First-principles data

Q: What does HSE06 + spin-orbit coupling give for orthorhombic MgPd<sub>2</sub>PtO<sub>6</sub> in Cmmm?
A: The thermoelectric power of the undoped crystal at 300 K is 144 μV K⁻¹, the thermoelectric power of the undoped crystal at 600 K is 203 μV K⁻¹ and the thermoelectric power of the undoped crystal at 900 K is 172 μV K⁻¹.

Q: What does r²SCAN + spin-orbit coupling give for monoclinic Ag<sub>2</sub>ZnIn<sub>2</sub>S<sub>5</sub> in Cm (remark: The undoped crystal's own electrons and holes change the coefficient by 10 μV/K or more up to 10¹⁸ per cm³ at 600 K and up to 10¹⁹ at 900 K, and the second set's often at heavier doping and lower temperature too. Those values, of which some even have their sign reversed, hang on the gap, and on giving electrons and holes the same relaxation time. r2SCAN usually makes a gap too narrow. HSE06 gives these bands a gap of 1.25 eV)?
A: The undoped Seebeck coefficient along the third-best conducting direction at 300 K is -980 μV K⁻¹.

Task: estimate the r²SCAN + spin-orbit coupling result for monoclinic Ga<sub>2</sub>S<sub>3</sub> in Cm.
Answer: thermoelectric power of the undoped crystal at 900 K -513 μV K⁻¹

Q: What does r²SCAN + spin-orbit coupling give for monoclinic Sc<sub>4</sub>Te<sub>5</sub>S in C2/m (remark: The undoped crystal's own electrons and holes change the coefficient by 10 μV/K or more up to 10²¹ per cm³ at 300 K, up to 10²¹ at 600 K and up to 10²¹ at 900 K, and the second set's often at heavier doping and lower temperature too. Those values, of which some even have their sign reversed, hang on the overlap, and on giving electrons and holes the same relaxation time. r2SCAN can close a real gap)?
A: The thermoelectric power of the undoped crystal at 300 K is 12 μV K⁻¹, the thermoelectric power of the undoped crystal at 600 K is 4 μV K⁻¹ and the thermoelectric power of the undoped crystal at 900 K is -5 μV K⁻¹.

Q: What does r²SCAN + spin-orbit coupling give for orthorhombic SrYAgTe<sub>2</sub>S in Cmcm (remark: The undoped crystal's own electrons and holes change the coefficient by 10 μV/K or more up to 10¹⁸ per cm³ at 900 K, and the second set's often at heavier doping and lower temperature too. Those values hang on the gap, and on giving electrons and holes the same relaxation time. r2SCAN usually makes a gap too narrow. HSE06 gives these bands a gap of 1.39 eV)?
A: The intrinsic Seebeck coefficient along the a axis at 600 K is 5 μV K⁻¹.

Q: What does HSE06 + spin-orbit coupling give for tetragonal Hg<sub>2</sub>GeSiAs<sub>4</sub> in I-4?
A: The thermoelectric power of the undoped crystal at 300 K is -148 μV K⁻¹, the thermoelectric power of the undoped crystal at 600 K is -98 μV K⁻¹ and the thermoelectric power of the undoped crystal at 900 K is -81 μV K⁻¹.

Q: What does r²SCAN + spin-orbit coupling give for rhombohedral KNdTe<sub>2</sub> in R-3m?
A: The intrinsic Seebeck coefficient along the a axis at 600 K is 46 μV K⁻¹.

Task: estimate the r²SCAN + spin-orbit coupling result for orthorhombic CsLaCdTe<sub>3</sub> in Cmcm.
Answer: thermoelectric power of the undoped crystal at 900 K -147 μV K⁻¹